| Compound | Space group | Case | Theory | Result |
|---|---|---|---|---|
| PbCuAsS4 | I-4, no. 82 | I-4 order with 33% unlike pairs | r²SCAN | ΔHf -0.17 eV atom⁻¹ |
| LiBa2AgAs2 | P-6m2, no. 187 | - | GGA-PBEsol | lowest q = 0 optical phonon frequency ν_opt (minus sign if imaginary) 66.33 cm⁻¹ |